First-principles data

Within r²SCAN, a neutral Cu-site vacancy (V(Cu)) in Ir4Cu3O12 (space group #204) (simulation box of 38 atoms) is found to have an average outward displacement of the defect's nearest neighbors of 0.044 Å and a maximum host-atom displacement Δr_max of 0.091 Å.
A neutral S-site vacancy (V(S)) in ZrSSe (space group #10) (simulation box of 24 atoms) was studied in r2SCAN+D3(BJ), where its average outward displacement of the defect's nearest neighbors equals 0.370 Å and its maximum host-atom displacement Δr_max equals 0.376 Å.
A neutral Ca vacancy in Ca2NbN3 (space group Cmc21) (36-atom cell) was studied in r²SCAN, where its average outward displacement of the defect's nearest neighbors equals 0.179 Å and its maximum host-atom displacement Δr_max equals 0.254 Å.
A neutral Al vacancy (site 2 of 2) in LaAg6Al6 (space group C2/m) (26-atom cell) was studied in r²SCAN, where its average outward displacement of the defect's nearest neighbors equals -0.055 Å and its maximum host-atom displacement Δr_max equals 0.166 Å.